crystal	symmetry	method	result
tavorite-type Fe(SO4)(OH)	C2/c	r2SCAN+U	avg. spin mag. moment per Fe (own + induced) 5 Bohr magnetons
C12H34Gd2N2O26P4	P-1	r2SCAN+rVV10	avg. spin mag. moment per Gd (own + induced) 7 Bohr magnetons
trigonal KPt(PO4)2	No. 147	r²SCAN	avg. spin mag. moment per Pt (own + induced) 0.95 Bohr magnetons
C14H16MnN2O6	P21/c	r2SCAN+rVV10	avg. spin mag. moment per Mn (own + induced) 5 Bohr magnetons
FrNiCoF6	Imma	r2SCAN+U	avg. spin mag. moment per Ni (own + induced) 2 Bohr magnetons; avg. spin mag. moment per Co (own + induced) 4 Bohr magnetons
monoclinic Rb2RuCl4F2	No. 12	r2SCAN+rVV10	avg. spin mag. moment per Ru (own + induced) 2 Bohr magnetons
hexagonal HgTiI3	No. 188	r2SCAN+U+rVV10	avg. spin mag. moment per Ti (own + induced) 1 Bohr magnetons
rhombohedral ScZrVNi3	No. 160	r²SCAN	avg. spin mag. moment per V (own + induced) 1.49 Bohr magnetons